Simulation summary

Within r²SCAN with hybrid band edges, amorphous Si0.7Hf0.3O1.71N0.19 on GaN (remark: a learned potential made the glass; this method failed a lab check: barrier for electrons) is found to have a conduction band discontinuity ΔEc (positive if higher in Si0.7Hf0.3O1.71N0.19) of 3.323 eV.